Relaxed structures from a DFT study of a Ga vacancy near the interface of Al2O3 on As-terminated In0.5Ga0.5As(001)

They can include metastable forms and reference structures, such as a clean host or a free molecule. Learned potentials proposed many of the starting structures, and made any amorphous part.

A periodic cell (Al58As56Ga23H4In24O81, charge -2, net moment 1 μB), relaxed in r2SCAN:
246
Lattice="11.849 0 0 0 11.7451 0 -0.5169 -0.4714 31.2563" pbc="T T T"
As 7.922 2.058 0.225
As 4.104 4.689 0.188
As 8.121 7.779 0.227
As 0.966 0.736 0.252
As 10.7 4.905 0.402
H 5.212 5.714 0.364
As 0.72 6.569 0.539
As 9.626 9.707 0.629
As 3.48 9.388 0.662
In 11.788 2.772 1.586
In 5.807 8.75 1.602
Ga 2.685 11.51 1.678
Ga 8.575 0.017 1.764
In 5.753 3.017 1.771
Ga 8.945 5.956 1.829
Ga 2.632 5.705 1.938
In 11.681 8.637 1.963
As 4.17 1.308 3.068
As 10.047 1.442 3.104
As 7.538 4.364 3.105
As 4.211 7.184 3.195
As 7.28 10.198 3.231
As 1.405 4.124 3.332
As 1.408 10.163 3.351
As 10.131 7.247 3.517
In 5.844 5.67 4.644
In 11.549 -0.056 4.676
Ga 2.865 2.726 4.69
Ga 2.826 8.63 4.718
In 5.774 -0.004 4.767
Ga 8.68 8.747 4.771
In 11.63 5.562 4.882
As 7.54 1.474 6.008
As 9.856 4.089 6.07
As 4.155 10.166 6.147
As 1.412 1.326 6.159
As 4.238 4.202 6.153
As 1.451 7.15 6.16
As 7.331 7.214 6.183
As 10.046 10.194 6.224
Ga 8.598 -0.062 7.585
In 5.864 2.689 7.579
In 11.609 2.872 7.557
Ga 2.828 5.681 7.586
Ga 8.788 5.699 7.576
In 5.741 8.692 7.638
In 11.682 8.653 7.603
Ga 2.772 11.596 7.624
As 4.17 1.32 9.091
As 10.072 1.324 9.06
As 1.432 4.251 9.067
As 7.348 4.284 9.084
As 4.147 7.169 9.07
As 10.059 7.213 9.104
As 1.422 10.122 9.104
As 7.352 10.157 9.113
In 11.657 -0.127 10.529
Ga 2.797 2.797 10.521
Ga 8.736 2.812 10.495
In 11.65 5.7 10.524
Ga 2.781 8.611 10.534
In 5.761 -0.138 10.586
In 5.725 5.713 10.554
Ga 8.709 8.698 10.568
As 1.399 1.372 11.993
As 7.379 1.401 12.019
As 10.088 4.206 12.044
As 1.378 7.161 12.014
As 7.312 7.209 12.016
As 4.186 10.048 11.998
As 4.133 4.242 12.064
As 10.093 10.168 12.056
Ga 2.796 -0.163 13.305
Ga 8.671 5.702 13.398
Ga 8.769 -0.021 13.474
In 5.803 2.835 13.543
Ga 2.684 5.667 13.485
In -0.177 8.65 13.503
In -0.157 2.787 13.587
In 5.759 8.631 13.586
As 4.145 1.243 14.795
As 1.437 10.241 14.833
As 9.977 7.135 14.879
As 7.426 10.263 14.892
As 4.013 7.113 14.951
As 10.137 1.339 15.149
As 7.327 4.411 15.06
As 1.395 4.237 15.151
Ga 8.796 8.777 16.317
Ga 2.856 8.853 16.291
In 5.635 -0.214 16.358
Ga 2.786 2.512 16.415
Ga 8.704 2.92 16.456
In 11.531 5.778 16.481
In -0.088 -0.239 16.616
In 5.532 5.713 16.577
As 0.757 7.966 17.521
As 6.59 7.971 17.521
H 8.424 0.321 17.743
As 2.116 0.582 17.802
As 7.319 1.362 17.763
As 4.559 3.506 17.778
As 10.648 9.458 17.943
As 4.682 9.606 17.887
As 9.979 4.516 18.254
H 1.076 7.665 18.974
Al 2.993 3.961 19.437
O 9.601 -0.235 19.753
O 1.394 4.676 19.752
O 6.875 5.896 19.832
Al -0.182 3.761 19.863
Al 6.915 7.846 19.91
O -0.013 1.973 19.974
Al 8.631 5.71 19.977
Al 1.564 1.07 20.087
Al 7.461 1.749 20.183
O 6.939 9.615 20.2
O 4.509 0.374 20.324
O 8.768 7.486 20.406
Al 10.397 1.059 20.508
O 9.127 2.34 20.532
Al 8.325 10.675 20.521
O 3.81 5.175 20.558
Al 5.61 10.826 20.598
Al 4.493 1.995 20.74
O 2.727 2.514 20.658
O 6.105 2.808 20.708
O 7.115 0.173 20.941
Al 5.467 5.751 20.876
Al 2.12 5.853 21.037
O 5.447 7.518 21.087
O 1.131 -0.104 21.292
O 2.627 7.532 21.399
O 11.136 3.88 21.592
O 8.732 4.964 21.612
O 0.377 6.403 21.596
Al 9.841 8.25 21.659
O -0.31 8.905 21.841
O 9.126 9.876 21.883
Al 9.329 3.331 22.026
Al 4.137 8.326 22.007
O 4.725 10.043 22.003
O 10.495 0.746 22.287
O 6.229 5.136 22.406
Al 1.077 7.867 22.382
Al 0.646 10.414 22.377
O 4.408 2.674 22.486
Al 6.174 3.334 22.462
O 1.98 4.778 22.498
Al 0.178 5.001 22.629
O 7.792 2.558 22.656
Al 2.706 3.21 22.737
Al 7.914 5.906 22.926
O 9.284 7.168 22.989
O 1.931 9.408 23.03
Al 9.729 10.851 23.227
Al 11.407 1.851 23.344
O 1.231 2.437 23.3
Al 4.786 10.982 23.569
O 5.88 0.751 23.739
O 10.099 3.01 23.683
O 4.097 7.718 23.709
O 11.403 10.726 23.826
O 8.46 0.025 24.007
Al 7.46 1.484 24.021
O 3.524 0.518 24.108
O 1.23 7.308 24.076
O 7.084 7.075 24.216
O 6.104 3.151 24.308
O 11.433 5.182 24.311
Al 4.625 1.944 24.435
O 8.3 4.859 24.389
O 6.128 10.012 24.358
O 9.053 9.441 24.525
O 3.217 3.3 24.608
Al 8.807 7.718 24.626
Al 2.576 8.57 24.567
Al 5.387 7.18 24.778
O 3.763 9.969 24.839
Al 9.95 4.305 24.913
O -0.024 1.388 25.008
Al 7.707 10.447 24.957
Al 6.671 4.614 25.119
Al 1.523 2.388 25.208
O 5.111 5.475 25.262
Al 0.809 6.097 25.311
Al -0.135 -0.294 25.41
Al 3.018 -0.299 25.67
O 7.878 1.656 25.811
Al 3.591 4.614 25.811
O 2.464 5.896 25.925
O 9.572 6.952 25.95
O 1.357 10.731 25.931
Al 5.316 9.842 25.986
O 0.965 3.68 26.228
O 2.456 1.299 26.276
O 4.928 1.972 26.255
O 5.318 8.084 26.305
O 2.238 8.429 26.324
O 9.841 3.448 26.45
O 10.305 0.034 26.476
Al 9.505 1.658 26.613
O 7.106 10.236 26.586
Al 6.538 2.314 26.783
O 6.809 4.078 26.76
O 0.285 6.727 26.873
O 4.417 11.109 26.866
Al 10.572 7.539 27.256
O 11.142 9.243 27.26
Al 1.138 9.547 27.349
O 3.491 3.851 27.447
Al 3.484 2.032 27.548
Al 2.113 6.961 27.492
Al 1.091 3.661 27.97
Al 5.184 7.603 28.043
Al 10.616 10.812 27.992
O 3.817 6.508 28.237
Al 9.678 3.691 28.321
O 8.438 8.437 28.315
Al 7.692 9.988 28.253
O 9.367 1.917 28.375
O 6.882 1.99 28.434
Al 6.743 4.841 28.357
O 6.577 6.577 28.409
O 0.455 11.132 28.364
O 1.84 2.127 28.604
Al 4.74 11.203 28.641
O 11.342 4.075 28.677
O 1.649 5.299 28.688
O 1.761 8.437 28.666
O 9.036 11.098 28.709
O 8.451 4.901 28.76
O 10.344 6.73 28.839
O 4.68 9.142 28.768
O 4.445 1.323 28.895
Al 3.599 4.88 28.991
O 6.532 11.129 28.999
Al 8.443 6.854 29.109
Al 7.978 0.779 29.234
O 5.411 4.079 29.203
O 2.958 11.023 29.155
Al 1.543 0.454 29.359
Al -0.134 5.678 29.439
Al 3.045 9.267 29.6
Al 5.658 2.339 29.732
H 9.607 9.427 30.474

A periodic cell (Al58As56Ga23H4In24O81, charge -1), relaxed in r2SCAN:
246
Lattice="11.849 0 0 0 11.7451 0 -0.5169 -0.4714 31.2563" pbc="T T T"
As 7.929 2.066 0.219
As 4.101 4.699 0.179
As 8.153 7.778 0.225
As 0.972 0.7 0.277
As 10.686 4.894 0.397
H 5.2 5.731 0.366
As 0.697 6.554 0.509
As 9.649 9.714 0.628
As 3.498 9.421 0.714
In 11.782 2.767 1.601
In 5.885 8.803 1.551
In 5.744 3.008 1.713
Ga 8.589 0.036 1.759
Ga 8.976 5.963 1.85
Ga 2.679 11.546 1.763
Ga 2.604 5.698 1.901
In 11.705 8.639 1.949
As 4.183 1.337 3.083
As 10.015 1.492 3.12
As 7.471 4.424 3.069
As 4.177 7.247 3.093
As 7.294 10.225 3.235
As 1.399 4.139 3.327
As 1.385 10.179 3.38
As 10.148 7.273 3.522
In 5.833 5.732 4.649
In 11.524 -0.009 4.689
Ga 2.863 2.757 4.692
Ga 2.827 8.639 4.732
In 5.778 0.01 4.777
Ga 8.692 8.774 4.771
In 11.636 5.582 4.889
As 7.542 1.506 5.988
As 9.85 4.107 6.048
As 4.232 4.252 6.134
As 4.154 10.184 6.141
As 1.414 1.354 6.152
As 1.452 7.168 6.165
As 7.332 7.247 6.176
As 10.042 10.224 6.228
Ga 8.589 -0.027 7.59
In 5.871 2.729 7.574
In 11.603 2.9 7.56
Ga 2.826 5.707 7.606
Ga 8.794 5.711 7.582
In 11.685 8.683 7.608
Ga 2.773 11.621 7.629
In 5.742 8.719 7.651
As 4.173 1.355 9.074
As 10.072 1.35 9.054
As 1.427 4.273 9.065
As 7.35 4.309 9.081
As 4.151 7.193 9.072
As 10.059 7.238 9.094
As 1.425 10.148 9.102
As 7.351 10.187 9.11
In 11.658 -0.103 10.533
Ga 2.796 2.819 10.525
Ga 8.738 2.833 10.503
In 11.648 5.726 10.529
Ga 2.783 8.636 10.542
In 5.759 -0.106 10.587
In 5.725 5.736 10.565
Ga 8.709 8.721 10.57
As 1.401 1.393 11.99
As 7.38 1.423 12.017
As 10.091 4.228 12.041
As 1.379 7.184 12.01
As 7.317 7.231 12.013
As 4.191 10.073 11.991
As 4.135 4.26 12.061
As 10.095 10.188 12.05
Ga 2.799 -0.144 13.305
Ga 8.673 5.721 13.402
Ga 8.77 -0.004 13.476
In 5.806 2.854 13.549
Ga 2.684 5.687 13.485
In -0.176 8.671 13.507
In -0.156 2.806 13.589
In 5.761 8.653 13.587
As 4.148 1.259 14.792
As 1.442 10.259 14.829
As 4.017 7.131 14.943
As 9.981 7.153 14.878
As 7.427 10.28 14.89
As 10.139 1.355 15.143
As 1.398 4.257 15.145
As 7.331 4.429 15.058
Ga 8.797 8.793 16.318
Ga 2.859 8.867 16.289
In 5.636 -0.198 16.36
Ga 2.79 2.532 16.41
Ga 8.708 2.935 16.458
In 11.534 5.793 16.484
In -0.083 -0.222 16.615
In 5.531 5.729 16.576
As 0.762 7.981 17.515
As 6.595 7.981 17.519
H 8.428 0.332 17.734
As 2.123 0.599 17.795
As 7.324 1.373 17.759
As 4.565 3.52 17.769
As 10.652 9.474 17.938
As 4.687 9.616 17.882
As 9.986 4.518 18.248
H 1.083 7.686 18.968
Al 3 3.961 19.436
O 9.598 -0.237 19.748
O 1.399 4.672 19.752
O 6.877 5.896 19.828
Al -0.176 3.756 19.86
Al 6.918 7.844 19.909
O -0.009 1.968 19.971
Al 8.634 5.709 19.973
Al 1.57 1.067 20.086
Al 7.463 1.749 20.181
O 6.939 9.613 20.2
O 4.505 0.368 20.323
O 8.773 7.485 20.401
Al 10.398 1.054 20.502
O 9.13 2.337 20.527
Al 8.324 10.673 20.52
O 3.815 5.17 20.561
Al 5.609 10.822 20.597
Al 4.497 1.985 20.75
O 2.734 2.514 20.666
O 6.103 2.805 20.707
O 7.113 0.172 20.937
Al 5.471 5.748 20.876
Al 2.124 5.849 21.04
O 5.451 7.515 21.088
O 1.139 -0.11 21.288
O 2.63 7.527 21.404
O 11.139 3.875 21.588
O 8.735 4.961 21.606
O 0.381 6.398 21.599
Al 9.845 8.248 21.657
O -0.306 8.901 21.841
O 9.128 9.873 21.88
Al 9.333 3.328 22.02
Al 4.141 8.321 22.009
O 4.727 10.039 22.004
O 10.498 0.738 22.282
O 6.234 5.133 22.407
Al 1.08 7.862 22.386
Al 0.653 10.409 22.373
O 4.414 2.664 22.493
Al 6.178 3.332 22.461
O 1.983 4.771 22.5
Al 0.182 4.994 22.627
O 7.795 2.555 22.651
Al 2.707 3.199 22.723
Al 7.919 5.902 22.922
O 9.286 7.165 22.986
O 1.935 9.404 23.034
Al 9.738 10.852 23.218
Al 11.411 1.844 23.338
O 1.235 2.426 23.297
Al 4.79 10.976 23.568
O 5.886 0.744 23.741
O 10.103 3.002 23.677
O 4.101 7.716 23.714
O 11.41 10.723 23.822
O 8.467 0.019 24.004
Al 7.468 1.478 24.014
O 3.528 0.51 24.111
O 1.232 7.306 24.084
O 7.088 7.065 24.223
O 6.11 3.148 24.311
O 11.44 5.174 24.312
Al 4.629 1.939 24.429
O 8.307 4.854 24.384
O 6.131 10.004 24.359
O 9.058 9.436 24.528
O 3.218 3.291 24.608
Al 8.811 7.714 24.623
Al 2.58 8.566 24.568
Al 5.391 7.178 24.781
O 3.767 9.964 24.844
Al 9.955 4.297 24.905
O -0.024 1.385 25.007
Al 7.712 10.442 24.951
Al 6.676 4.617 25.111
Al 1.528 2.381 25.203
O 5.113 5.473 25.265
Al 0.813 6.088 25.311
Al -0.129 -0.299 25.404
Al 3.02 -0.306 25.671
O 7.892 1.654 25.803
Al 3.595 4.605 25.804
O 2.469 5.888 25.928
O 9.576 6.949 25.949
O 1.358 10.725 25.94
Al 5.319 9.841 25.984
O 0.971 3.669 26.232
O 2.456 1.291 26.279
O 4.933 1.958 26.254
O 5.326 8.083 26.313
O 2.246 8.424 26.331
O 9.852 3.445 26.446
O 10.318 0.028 26.481
Al 9.519 1.654 26.603
O 7.108 10.245 26.586
Al 6.547 2.311 26.764
O 6.815 4.076 26.755
O 0.294 6.713 26.884
O 4.409 11.09 26.883
Al 10.582 7.538 27.245
O 11.152 9.238 27.265
O 3.498 3.839 27.444
Al 1.146 9.539 27.354
Al 3.494 2.019 27.54
Al 2.13 6.954 27.484
Al 1.099 3.644 27.97
Al 5.196 7.597 28.046
Al 10.627 10.808 27.992
O 3.829 6.5 28.237
Al 7.697 9.992 28.248
Al 9.687 3.689 28.306
O 8.432 8.439 28.32
O 9.375 1.915 28.37
O 6.889 1.984 28.419
Al 6.751 4.832 28.351
O 6.587 6.569 28.417
O 0.465 11.118 28.384
O 1.847 2.114 28.616
O 11.349 4.075 28.679
O 1.663 5.288 28.684
O 1.771 8.423 28.677
O 9.046 11.096 28.712
Al 4.745 11.192 28.652
O 8.46 4.897 28.755
O 10.347 6.731 28.829
O 4.689 9.123 28.799
O 4.448 1.313 28.896
Al 3.61 4.87 28.977
O 6.539 11.126 29.007
Al 8.449 6.846 29.087
Al 7.99 0.782 29.218
O 5.418 4.073 29.203
O 2.974 11.007 29.201
Al 1.555 0.442 29.369
Al -0.108 5.692 29.388
Al 3.053 9.244 29.613
Al 5.669 2.33 29.709
H 9.613 9.432 30.468

A periodic cell (Al58As56Ga23H4In24O81, net moment 1 μB), relaxed in r2SCAN:
246
Lattice="11.849 0 0 0 11.7451 0 -0.5169 -0.4714 31.2563" pbc="T T T"
As 7.98 2.346 0.151
As 4.196 4.631 0.216
As 0.964 0.651 0.254
As 8.125 7.564 0.27
As 10.613 4.724 0.409
H 5.309 5.645 0.439
As 0.671 6.404 0.512
As 3.545 9.299 0.628
As 9.564 9.569 0.616
In 0.278 2.828 1.391
In 5.887 8.687 1.554
In 5.833 2.719 1.655
Ga 2.69 11.36 1.656
Ga 2.672 5.665 1.879
Ga 9.007 5.815 1.932
In 11.642 8.515 1.865
Ga 9.14 0.018 2.068
As 4.12 1.231 3.034
As 7.354 4.326 3.231
As 4.195 7.173 3.161
As 7.402 10.133 3.185
As 1.469 4.084 3.345
As 1.335 10.067 3.285
As 10.112 7.221 3.552
In 11.363 -0.01 4.303
As 8.811 2.765 4.63
In 5.736 11.569 4.573
Ga 2.84 2.621 4.712
In 5.653 5.695 4.739
Ga 2.787 8.609 4.656
In 11.696 5.596 4.777
Ga 8.607 8.702 4.807
As 1.311 1.174 6.011
As 7.3 1.383 6.104
As 4.127 10.14 6.114
As 10.056 10.22 6.105
As 4.113 4.164 6.182
As 1.433 7.152 6.166
As 7.239 7.194 6.197
As 9.972 4.238 6.252
In 11.691 2.684 7.572
Ga 2.758 5.678 7.617
In 11.645 8.69 7.558
Ga 2.712 11.561 7.568
Ga 8.707 11.629 7.582
In 5.72 2.789 7.686
Ga 8.595 5.777 7.676
In 5.679 8.694 7.655
As 4.095 1.272 9.075
As 10.051 1.308 9.076
As 1.363 4.237 9.055
As 7.302 4.271 9.143
As 4.104 7.154 9.075
As 10.034 7.23 9.07
As 1.396 10.104 9.083
As 7.315 10.187 9.062
Ga 2.748 2.782 10.519
Ga 8.712 2.794 10.535
In 11.594 5.698 10.529
Ga 2.743 8.6 10.54
Ga 8.672 8.715 10.547
In 11.647 11.583 10.548
In 5.727 -0.143 10.589
In 5.669 5.729 10.604
As 1.366 1.365 11.99
As 7.341 1.389 12.017
As 10.058 4.201 12.045
As 1.338 7.149 11.998
As 7.289 7.227 12.002
As 4.159 10.035 11.982
As 10.056 10.153 12.043
As 4.089 4.216 12.055
Ga 2.777 -0.17 13.3
Ga 8.637 5.705 13.399
Ga 8.74 -0.029 13.479
Ga 2.648 5.654 13.48
In -0.21 8.64 13.504
In -0.183 2.781 13.6
In 5.774 2.83 13.556
In 5.732 8.636 13.596
As 4.121 1.233 14.788
As 1.406 10.24 14.809
As 3.987 7.102 14.923
As 9.948 7.13 14.869
As 7.395 10.267 14.89
As 7.299 4.413 15.05
As 10.107 1.332 15.141
As 1.37 4.236 15.141
Ga 8.763 8.772 16.31
Ga 2.834 8.851 16.26
In 5.609 -0.209 16.375
Ga 2.768 2.511 16.41
Ga 8.68 2.923 16.463
In 11.508 5.779 16.478
In -0.106 -0.241 16.614
In 5.502 5.718 16.574
As 0.738 7.969 17.493
As 6.564 7.972 17.507
H 8.41 0.323 17.738
As 2.105 0.573 17.784
As 7.304 1.362 17.772
As 4.546 3.513 17.75
As 10.622 9.456 17.921
As 4.641 9.592 17.856
As 9.972 4.511 18.238
H 1.062 7.677 18.945
Al 3.002 3.977 19.434
O 9.615 -0.226 19.737
O 1.401 4.692 19.743
O 6.871 5.92 19.819
Al -0.171 3.771 19.855
Al 6.913 7.87 19.902
O -0.002 1.985 19.963
Al 8.626 5.729 19.961
Al 1.571 1.079 20.077
Al 7.469 1.766 20.201
O 6.94 9.645 20.176
O 4.537 0.378 20.31
O 8.771 7.505 20.393
Al 10.408 1.067 20.5
O 9.14 2.352 20.518
O 3.817 5.192 20.548
Al 8.342 10.688 20.514
O 2.743 2.518 20.629
Al 5.644 10.856 20.648
O 6.099 2.819 20.702
Al 4.496 1.993 20.751
Al 5.47 5.776 20.873
O 7.145 0.189 20.968
Al 2.126 5.871 21.033
O 5.453 7.545 21.085
O 1.15 -0.093 21.286
O 2.636 7.547 21.406
O 11.142 3.902 21.578
O 8.739 4.981 21.589
O 0.385 6.422 21.595
Al 9.853 8.26 21.651
O -0.301 8.921 21.844
O 9.131 9.882 21.877
Al 9.342 3.349 22.009
Al 4.143 8.349 22.012
O 4.747 10.064 22.028
O 10.508 0.749 22.277
O 6.24 5.157 22.398
Al 1.085 7.881 22.392
Al 0.657 10.43 22.375
O 4.406 2.686 22.487
Al 6.179 3.354 22.455
O 1.984 4.79 22.49
O 7.798 2.576 22.633
Al 0.183 5.018 22.623
Al 2.71 3.229 22.75
Al 7.932 5.922 22.908
O 9.291 7.185 22.984
O 1.941 9.425 23.036
Al 9.739 10.848 23.226
Al 11.416 1.852 23.34
O 1.239 2.442 23.305
Al 4.801 11.004 23.594
O 5.894 0.778 23.731
O 10.11 3.016 23.664
O 4.107 7.747 23.715
O 11.415 10.743 23.828
O 8.476 0.029 24.006
Al 7.487 1.49 23.993
O 3.539 0.54 24.123
O 1.239 7.319 24.089
O 7.093 7.07 24.228
O 6.112 3.185 24.299
O 11.446 5.193 24.311
Al 4.639 1.972 24.425
O 8.326 4.874 24.365
O 6.144 10.047 24.394
O 9.061 9.451 24.532
O 3.22 3.323 24.609
Al 8.815 7.728 24.626
Al 2.588 8.592 24.567
Al 5.395 7.207 24.783
Al 9.964 4.306 24.895
O 3.773 9.994 24.863
O -0.028 1.412 25.019
Al 7.729 10.468 24.987
Al 6.685 4.664 25.084
Al 1.526 2.409 25.214
O 5.114 5.502 25.263
Al 0.825 6.096 25.32
Al -0.13 -0.276 25.41
Al 3.027 -0.27 25.682
O 7.914 1.687 25.776
Al 3.606 4.632 25.808
O 2.486 5.921 25.935
O 1.363 10.762 25.949
O 9.574 6.986 25.968
Al 5.327 9.875 26.013
O 4.94 2.011 26.247
O 0.978 3.711 26.233
O 2.462 1.328 26.293
O 5.333 8.113 26.308
O 2.242 8.454 26.324
O 9.874 3.466 26.442
O 10.316 0.042 26.488
Al 9.53 1.677 26.602
O 7.124 10.268 26.625
Al 6.568 2.356 26.722
O 6.847 4.118 26.722
O 0.309 6.723 26.903
O 4.427 11.151 26.89
Al 10.601 7.558 27.249
O 11.155 9.261 27.272
Al 1.147 9.565 27.348
Al 3.518 2.055 27.544
O 3.48 3.871 27.452
Al 2.162 6.994 27.478
Al 1.133 3.679 27.974
Al 5.226 7.634 28.04
Al 10.624 10.832 28.005
O 3.853 6.544 28.243
Al 9.714 3.714 28.299
Al 6.785 4.878 28.311
Al 7.7 10.031 28.299
O 9.398 1.944 28.371
O 6.909 2.012 28.366
O 6.621 6.609 28.387
O 8.423 8.479 28.407
O 0.469 11.139 28.39
O 1.852 2.14 28.632
O -0.474 4.116 28.687
O 8.492 4.931 28.733
O 1.699 5.325 28.7
O 1.793 8.465 28.667
O 9.057 11.132 28.747
Al 4.772 11.271 28.66
O 10.369 6.768 28.844
O 4.726 9.176 28.767
O 4.481 1.384 28.912
Al 3.65 4.909 28.98
O 6.555 11.189 29.048
O 5.428 4.152 29.149
Al 8.462 6.858 29.096
Al 7.993 0.828 29.227
O 2.997 11.062 29.202
Al 1.564 0.468 29.347
Al -0.057 5.744 29.347
Al 3.093 9.289 29.582
Al 5.731 2.433 29.676
H 9.641 9.163 30.484

A periodic cell (Al58As56Ga23H4In24O81, net moment 1 μB), relaxed in r2SCAN:
246
Lattice="11.849 0 0 0 11.7451 0 -0.5169 -0.4714 31.2563" pbc="T T T"
As 4.077 4.704 0.189
As 8.124 7.81 0.247
As 0.913 0.76 0.266
As 7.938 2.037 0.264
As 10.633 4.922 0.362
H 5.173 5.738 0.394
As 0.669 6.58 0.49
As 3.391 9.38 0.668
As 9.535 9.814 0.754
In 0.271 2.997 1.329
In 5.738 8.665 1.495
In 5.726 2.999 1.673
Ga 2.647 11.504 1.694
Ga 2.579 5.72 1.919
Ga 8.947 5.983 1.85
In 11.647 8.667 1.915
Ga 8.338 0.05 2.024
As 4.152 1.306 3.019
As 7.423 4.432 3.051
As 4.135 7.201 3.159
As 7.131 10.007 3.248
As 1.399 4.137 3.374
As 1.28 10.247 3.353
As 10.137 7.266 3.513
As 9.209 1.59 3.909
In 11.39 0.018 4.733
Ga 2.854 2.672 4.672
In 5.769 5.723 4.653
Ga 2.736 8.663 4.687
In 5.632 11.576 4.664
Ga 8.632 8.684 4.791
In 11.588 5.577 4.891
As 7.563 1.186 5.869
As 1.387 1.314 6.142
As 9.864 4.096 6.097
As 4.222 4.176 6.1
As 1.47 7.108 6.139
As 7.311 7.17 6.207
As 4.089 10.118 6.17
As 10.085 10.064 6.225
In 5.965 2.786 7.47
In 11.636 2.886 7.569
Ga 2.847 5.659 7.592
Ga 8.81 5.707 7.604
In -0.095 8.594 7.641
In 5.734 8.674 7.646
Ga 8.735 11.546 7.602
Ga 2.761 11.601 7.629
As 4.272 1.32 8.978
As 10.105 1.3 9.03
As 1.462 4.244 9.065
As 7.403 4.264 9.077
As 4.159 7.144 9.066
As 10.09 7.199 9.115
As 1.45 10.115 9.111
As 7.354 10.145 9.093
In -0.171 -0.143 10.54
Ga 2.872 2.784 10.473
Ga 8.764 2.761 10.499
In -0.173 5.68 10.548
Ga 2.805 8.595 10.545
In 5.778 -0.135 10.578
In 5.741 5.686 10.551
Ga 8.734 8.693 10.567
As 1.456 1.364 11.943
As 7.396 1.382 12.013
As 4.164 4.214 12.049
As 10.11 4.17 12.028
As 1.401 7.152 12.011
As 7.34 7.189 11.988
As 4.221 10.036 11.977
As 10.11 10.156 12.048
Ga 2.827 -0.174 13.288
Ga 8.695 5.68 13.388
Ga 8.79 -0.035 13.478
Ga 2.708 5.646 13.476
In -0.159 8.639 13.507
In -0.113 2.762 13.569
In 5.83 2.82 13.553
In 5.79 8.614 13.576
As 4.165 1.229 14.784
As 1.459 10.24 14.808
As 4.042 7.095 14.922
As 9.996 7.117 14.861
As 7.444 10.249 14.88
As 7.35 4.403 15.049
As 10.165 1.327 15.129
As 1.417 4.224 15.132
Ga 2.878 8.841 16.257
Ga 8.811 8.759 16.305
In 5.653 -0.226 16.356
Ga 2.806 2.501 16.407
Ga 8.731 2.914 16.454
In 11.548 5.763 16.474
In -0.064 -0.249 16.609
In 5.548 5.704 16.576
As 0.783 7.955 17.488
As 6.608 7.96 17.509
H 8.445 0.312 17.738
As 2.138 0.572 17.793
As 7.34 1.353 17.753
As 4.57 3.503 17.764
As 10.669 9.444 17.917
As 4.687 9.586 17.856
As 9.992 4.509 18.243
H 1.11 7.665 18.94
Al 3.008 3.962 19.434
O 9.617 -0.246 19.743
O 1.406 4.672 19.749
O 6.881 5.899 19.827
Al -0.168 3.754 19.86
Al 6.923 7.848 19.906
O -0.002 1.966 19.963
Al 8.638 5.712 19.972
Al 1.574 1.063 20.082
Al 7.468 1.75 20.18
O 6.942 9.621 20.188
O 4.524 0.366 20.315
O 8.777 7.489 20.399
Al 10.405 1.053 20.499
O 9.134 2.336 20.524
Al 8.335 10.674 20.515
O 3.821 5.174 20.554
Al 5.629 10.832 20.62
Al 4.504 1.982 20.75
O 2.743 2.511 20.658
O 6.108 2.805 20.705
O 7.132 0.175 20.946
Al 5.476 5.754 20.875
Al 2.13 5.852 21.036
O 5.457 7.522 21.087
O 1.141 -0.108 21.289
O 2.636 7.53 21.407
O 11.146 3.871 21.588
O 8.742 4.964 21.605
O 0.386 6.4 21.595
Al 9.846 8.251 21.659
O -0.306 8.902 21.842
O 9.127 9.877 21.883
Al 9.335 3.328 22.018
Al 4.147 8.326 22.01
O 4.734 10.046 22.012
O 10.5 0.744 22.281
O 6.238 5.137 22.406
Al 1.081 7.863 22.385
Al 0.65 10.412 22.372
O 4.418 2.666 22.494
Al 6.181 3.336 22.461
O 1.99 4.774 22.496
Al 0.187 4.997 22.625
O 7.796 2.56 22.654
Al 2.713 3.203 22.722
Al 7.921 5.904 22.921
O 9.282 7.17 22.987
O 1.933 9.408 23.035
Al 9.734 10.863 23.218
Al 11.415 1.853 23.334
O 1.241 2.433 23.298
Al 4.788 10.985 23.577
O 10.103 3.006 23.677
O 4.104 7.728 23.719
O 5.888 0.751 23.754
O 11.407 10.729 23.824
O 8.469 0.031 24.014
Al 7.469 1.49 24.023
O 3.528 0.524 24.12
O 1.235 7.303 24.084
O 7.086 7.067 24.231
O 6.112 3.157 24.316
O 11.442 5.178 24.311
Al 4.634 1.949 24.436
O 8.308 4.859 24.386
O 6.127 10.009 24.367
O 9.051 9.444 24.533
O 3.223 3.3 24.612
Al 8.805 7.722 24.622
Al 2.582 8.572 24.56
Al 5.393 7.193 24.791
Al 9.956 4.302 24.901
O 3.762 9.978 24.852
O -0.022 1.399 25.007
Al 7.708 10.453 24.956
Al 6.677 4.63 25.114
Al 1.53 2.393 25.202
O 5.114 5.486 25.273
Al 0.816 6.086 25.313
Al -0.136 -0.284 25.4
Al 3.014 -0.291 25.677
O 7.89 1.668 25.819
Al 3.599 4.616 25.805
O 2.474 5.901 25.936
O 9.568 6.96 25.952
Al 5.313 9.858 25.991
O 1.35 10.747 25.951
O 0.974 3.687 26.23
O 2.454 1.308 26.29
O 4.938 1.972 26.267
O 5.321 8.1 26.326
O 2.234 8.436 26.32
O 9.853 3.46 26.45
O 10.317 0.046 26.484
Al 9.518 1.67 26.612
O 7.1 10.268 26.592
Al 6.551 2.329 26.781
O 6.812 4.095 26.765
O 0.293 6.712 26.894
O 4.399 11.107 26.893
Al 10.581 7.548 27.234
O 11.141 9.249 27.25
Al 1.132 9.545 27.337
Al 3.501 2.034 27.541
O 3.499 3.854 27.451
Al 2.139 6.975 27.474
Al 1.097 3.661 27.967
Al 10.612 10.815 27.984
Al 5.192 7.626 28.06
O 3.828 6.525 28.249
Al 9.684 3.715 28.304
O 8.418 8.47 28.347
Al 7.684 10.019 28.253
O 9.372 1.938 28.381
O 6.891 2.018 28.448
Al 6.747 4.859 28.357
O 6.582 6.596 28.44
O 0.444 11.119 28.4
O 1.833 2.13 28.625
O 11.348 4.106 28.679
O 1.672 5.301 28.688
O 1.76 8.441 28.662
O 9.04 11.116 28.715
Al 4.737 11.214 28.66
O 8.458 4.925 28.762
O 10.342 6.763 28.829
O 4.673 9.155 28.81
O 4.446 1.34 28.912
Al 3.608 4.89 28.974
O 6.532 11.156 29.015
Al 8.445 6.876 29.094
Al 7.989 0.798 29.23
O 5.414 4.103 29.222
O 2.955 11.046 29.209
Al 1.53 0.462 29.345
Al -0.092 5.736 29.347
Al 3.027 9.277 29.604
Al 5.664 2.359 29.721
H 9.43 9.636 30.59
